Formula & Symmetry & Case & Functional & Result \\
\hline
ordered In₀.₄Al₀.₆P & C2 & - & TASK & calculated E_g^dir 3.017 eV \\
Ba₂Zn & I4/mmm & (110) surface plane, 11.5 Å thick film & DFT (LDA) & WF 1.18 eV \\